DFT results

BaCu2Si in P63/mmc, (10-10) surface, 10.7 Å film by DFT (r2SCAN) -> density of states N(E) averaged over approximately EF ± 0.2 eV 0.331 states/eV per atom
AlMg6Zn in P-6m2, no. 187, Ge-on-Al substitution (Ge(Al)), site fraction 1/6 by DFT-PBEsol -> density of states N(E) averaged over approximately EF ± 0.4 eV 0.379 states/eV per atom